Compound, Space group, Case, Functional, Remark, Result
3C-SiC, F-43m, "interstitial Co, charge -1, no free-carrier scattering", PBEsol (partly with r2SCAN force constants) + T-matrix and Boltzmann transport, the same calculation in r2SCAN missed its lab check on dopants that give free carriers; the defect's scattering is probably a little low; may not be converged in the phonon mesh, lattice thermal conductivity at 300 K (1e17 defects/cm³) 481 W/(m K); lattice thermal conductivity at 300 K (1e18 defects/cm³) 463 W/(m K); lattice thermal conductivity at 300 K (1e19 defects/cm³) 375 W/(m K); lattice thermal conductivity at 300 K (1e20 defects/cm³) 210 W/(m K); lattice thermal conductivity at 300 K (1e21 defects/cm³) 83.2 W/(m K)
Si-Ge bond breaking by HF₂⁻(aq) in SiGe modeled as a SiH₂(GeH₃)-GeH₃ cluster, -, "microsolvated by 6 extra waters, 1 mol/L etchant, associative route", ωB97M-V/SMD//B3LYP-D4, "this method missed its lab check; rough, as its top isn't a saddle; ωB97M-V's barriers for Ge and SiGe are far above those from measured etch rates", "Gibbs energy barrier at 25 °C (largest rise from the reactants or any minimum reached first) 86.7 kJ/mol; log10 of the Eyring rate per bond in s⁻¹ (25 °C, 1 mol/L of etchant) -2.4; log10 of the second-order Eyring rate constant per bond in L mol⁻¹ s⁻¹ (25 °C, dilute limit) -2.4"
TaN, Fm-3m, "free-standing 1.09 nm thick (110) film, 7 atomic layers, 300 K, current along [1-10]", RPBE on rescaled r2SCAN geometries, not checked against measurements, ballistic conductance per width 9.35 G₀/nm; ballistic conductance per cross-sectional area 0.660 ×10¹⁵ S/m²; ratio to the bulk's ballistic conductance per area 0.408; ratio to the bulk's conductivity (at the same constant relaxation time) 0.182; share of the ballistic conductance in the majority spin channel 53 %
clean Mo(110), -, "band of the rock of CH3 bonded to Al (mixed with the rock of CH3 bonded to Al and Mo; the higher in wavenumber of 2 such; one mode per cell) at the reacting site after the step AlMe3 → AlMe2* + Me*, lateral cell size 1.1 nm²", DFT-PBEsol, such values missed their lab check in r2SCAN+rVV10; the product may have lower forms, harmonic wavenumber 668 cm-1
amorphous indium gallium zinc oxide with an atomic ratio of In:Ga:Zn = 1:3:2, -, "O atom (bonded to 1 Ga and 3 Zn; 2.88 Å from the defect) at interstitial H (charge -1; as H on metal; nearest metals Zn at 1.6 Å, Ga at 1.9 Å, Ga at 2.7 Å, Zn at 2.7 Å and Zn at 3.6 Å)", DFT-r2SCAN, "not checked against measurements; a learned potential made the glass; usually not the lowest form at this charge; without the cell's charged background, about 0.2 eV higher per unit of positive charge; with the core hole its sign may differ", initial-state O 1s binding-energy shift (relative to its element's mean in the defect-free film) 0.13 eV; initial-state O 1s binding-energy shift (relative to the same atom without the defect) -0.23 eV
monoclinic HfO₂, "P2₁/c, #14", "Ti-Li pair (Ti_Hf–Liᵢ), total magnetic moment 1 μB for q = 0 and 2 μB for q = -1", DD-r2SCAN, -, transition level above valence band (0/-1) 5.26 eV; transition level below conduction band (0/-1) 1.32 eV
freestanding anatase (I41/amd) TiO₂ (101) slab with 6 cation layers, -, "bare 2×1 supercell of 39 Å² with 2 Nd substituting for Ti and 1 O vacancy, dopants in cation layer 2 from the surface", r2SCAN+rVV10, this method missed its lab check; includes a move of the O vacancy to the surface, segregation energy from the film's middle (negative if favorable) -0.162 eV per Nd
gas-phase dissociation LaH(OiPr)2⁺ (rearranged) → LaH(OiPr) + OiPr⁺ (rearranged), -, -, ωB97M-V//ωB97X-D3(BJ), not checked against measurements, dissociation energy at 0 K 3.72 eV
shorted capacitor of polar (Pca21) Hf0.5Zr0.5O2 (001) on Ti-ended TiN(111) and under Ta-ended TaN(111), -, "8 cation planes thick, ordered alloy, rock-salt TiN and rock-salt TaN strained to fit the film, abrupt single-domain model, polarization counted from cubic fluorite, polarized toward the top interface, at the interface that the polarization points toward", r2SCAN+rVV10, not checked against measurements, areal density of contacts from the film's Hf to the electrode's Ta 15.1 per nm²; shortest length of contacts from the film's Hf to the electrode's Ta 2.91 Å; mean length of contacts from the film's Hf to the electrode's Ta 3.35 Å
gaseous Co(NH2)2Cl2, -, -, PBE0-D3(BJ)//ωB97X-D3(BJ), a ground state's spin is unsure, energy of the quartet relative to the sextet 11.7 kJ/mol; energy of the doublet relative to the sextet 36.5 kJ/mol
reaction Cu(hfac)(cod)* → Cu(cyclo[CCH2CH2CHCHCH2CH2CH])(hfac)* + H* on Al-terminated θ-CuAl2(001) precovered with 21.9 Cu per nm², -, "1.83 nm² cell, cod: 1,5-cyclooctadiene, hfac: hexafluoroacetylacetonate", RPBE//rev-vdW-DF2, the surface itself rearranges; counts from the reactant's rearranged layer; the layer is metastable; the clean surface was searched harder than the layer; it binds differently on the clean surface, "energy of the transition state less that on the clean surface, both relative to the gas 0.50 eV"
layered hexagonal (held flat) GaN with Mg on 16.7% of the cation sites and Si on 16.7% of the cation sites, -, "clamped to the wurtzite phase's (0001) plane at 0% biaxial strain, one quasi-random Ga32Mg8Si8N48 cell", r2SCAN+rVV10, -, mean Bader charge of Ga 1.69 e; mean Bader charge of Mg 1.70 e; mean Bader charge of Si 3.14 e; mean Bader charge of N -1.94 e
a single Cr adatom on bare MgO(100), -, -, transition-state theory on HSE06//r2SCAN+rVV10 with r2SCAN+rVV10's prefactor, the same calculation in r2SCAN+rVV10 missed its lab check on barriers, rate per path of hopping in the easiest direction (25 °C) 4.9e+08 s⁻¹; rate per path of hopping in the easiest direction (100 °C) 2.4e+09 s⁻¹; rate per path of hopping in the easiest direction (250 °C) 1.5e+10 s⁻¹; rate per path of hopping in the easiest direction (400 °C) 4.1e+10 s⁻¹
"transition state 2 along the aqueous OH⁻ + N(CH₃)₄⁺ pathway cleaving Si-N in Si(NH₂)₂(OH)-N(SiH₃)₂, a cluster representing silicon nitride", -, "3 further explicit waters, etchant at 1 mol/L, its parts already together, associative path; at this point: Si-N breaks and H transfer", B3LYP-D4/C-PCM, -, Si-N distance (bond to the leaving group) 2.433 Å; magnitude of the imaginary frequency 173 cm-1
non-crystalline SiO₂ bearing 4.1 surface OH groups per nm², -, "reaction O-H* + O-Zr(NEt2)3* → (O)2Zr(NEt2)2* + HNEt2 (later ligand exchange; following O-H* + Zr(NEt2)4 → O-Zr(NEt2)3* + HNEt2; the grafted Zr is bonded to one O of the surface), periodic cell with a 1.45 nm² cross section", r2SCAN+rVV10, not checked against measurements; may be largely strain; one patch of a glass that a learned potential made, "reaction energy (to the separated products) -0.07 eV; reaction energy (to the adsorbed products, before desorption) -0.58 eV; desorption energy of the gaseous product 0.51 eV"
clean (110) facet of RuAl, -, "ordered monolayer of the carboxylic acid C13H23F3O2 (R-COOH → RCOO* + ½ H2, R = 12,12,12-trifluorododecyl)", rev-vdW-DF2, "not checked against measurements; r2SCAN+rVV10's magnetism here may be an artefact; a small difference, which magnifies errors", "reaction energy per added molecule (on going from 3.19 to 3.99 per nm², negative if favourable) -2.5 eV"